Calculated properties

Compound  Space group  Case  Theory  Result
HfZr2N3  P-3m1  neutral N interstitial, 24-atom cell  GGA-PBEsol  density of states within about 0.4 eV of the Fermi level 0.263 states/eV per atom
orthorhombic Fe<sub>3</sub>CoPd<sub>4</sub>Ni<sub>4</sub> intermetallic  Pmm2, #25  -  DFT-LDA  density of states within about 0.4 eV of the Fermi level 0.968 states/eV per atom; spin polarisation near the Fermi level -56.49 %; largest spin moment on one atom 2.985 μB
orthorhombic CdCuGe (cadmium copper germanide)  Ima2, #46  As substituting for Ge, substitution level 1/8  GGA-PBEsol  density of states within about 0.4 eV of the Fermi level 0.346 states/eV per atom
CuTe (copper telluride)  -  As substituting for Te in a sheet, substitution level 1/16  r2SCAN meta-GGA  density of states within about 0.4 eV of the Fermi level 0.350 states/eV per atom